Simulation summary

r²SCAN run on Sr2ZrSnO6 (space group P21/c), (010) surface, 8.7 Å film finished: E_vac − E_CBM = 3.06 eV